Be-doped AlAs (F-43m, 3.4×10²⁰ cm⁻³, 1.56% of Al sites substituted) (periodic array of neutral dopants, at the undoped r2SCAN lattice, no spin-orbit coupling) was studied in LAK on r2SCAN geometries (remark: not checked against measurements), where its hole–dopant coupling strength (RMS matrix element × cell volume, Δk = 0.48 Å⁻¹, 0.13 eV from the VBM) equals 35 eV Å³.
Within rev-vdW-DF2, O2 adsorbed on the clean IrO2(110) surface (coverage 0.83 per nm², intact) (remark: the same calculation in r2SCAN+rVV10 missed its lab check; the thin slab distorts) is found to have an adsorption energy (negative if bound) of -2.08 eV.
Within HISS, an Os atom occupying a Ti lattice site (Os_Ti) in rutile O2Ti (net spin 1 μB at charge -1 and 0 μB at charge -2) (remark: the spin is unsure; a lower electronic state was found; depends on the cell's size; such values missed their lab check) is found to have a vertical photoionisation energy for electron release from charge state -2 of 0.93 eV.
OZn (P63mc) (wurtzite structure, in compression along [2-1-10], other stresses relaxed) was studied in DFT (r2SCAN), where its relative volume change at 0.8% compressive strain equals -0.2 %, its relative volume change at 2% compressive strain equals -0.6 %, its relative volume change at 4% compressive strain equals -1.3 %, its relative volume change at 6% compressive strain equals -2.1 %, its relative volume change at 8% compressive strain equals -3.0 % and its relative volume change at 10% compressive strain equals -4.0 %.
P on N's site next to a vacancy of N in wurtzite GaN (P63mc) (net spin 0 μB at charge +1 and 1 μB at charge 0, in a metastable form at charge +1) was studied in DD-r2SCAN (remark: such values missed their lab check), where its FWHM at 0 K of the luminescence from hole capture by a centre of charge 0 equals 0.40 eV.
The band of the O-H stretch of hydrogen-bonded OH bonded to Si (one mode per cell) at the reacting site after the step O-H* + HfCp2Cl2 → O-Hf(C5H5)2Cl* + HCl on α-cristobalite SiO2(101) surface with 4.9 single silanol groups per nm² (1.6 nm² cell) was studied in r2SCAN+rVV10 (remark: such values missed their lab check in r2SCAN+rVV10; the product may have lower forms; rough for a hydrogen-bonded group), where its anharmonicity-corrected wavenumber (Morse model) equals 3330 1/cm.
Within r2SCAN+rVV10, AsH3 adsorbed on the clean InP(110) surface (coverage 0.68 per nm², intact) is found to have a shortest bond length between an As atom of the adsorbate and an In atom of the surface of 2.87 Å and a largest-magnitude change in As-H bond length on adsorption (signed) of -0.014 Å.
Within LC-ωPBE-D3(BJ)/SMD//B3LYP-D4, the aqueous cleavage of the Ge-Si bond of Ge(SiH3)(OH)2-SiH3 (a cluster model of SiGe) by OH⁻ (6 further explicit waters, etchant at 1 mol/L, associative path) (remark: this method missed its lab check; the change with temperature is unreliable; ωB97M-V's barriers for Ge and SiGe are far above those from measured etch rates) is found to have a log10(k_Eyring/s⁻¹) per bond at 80 °C with 1 mol/L etchant of -1.3.